We ran HSE on a Nb–Si defect pair (NbHf–SiHf) in m-HfO2 (charge -2, spin 1/2, about C1 symmetry, nucleus: Nb with 7 O at 2.09 to 2.30 Å, part of the defect and with the most spin) (remark: transition-metal guests' couplings missed their lab check; may be spin-contaminated; the orbital term is left out, and may be large) and found that its axial part (A∥ − A_iso)/2 of the niobium-93 hyperfine tensor is 56.1 MHz.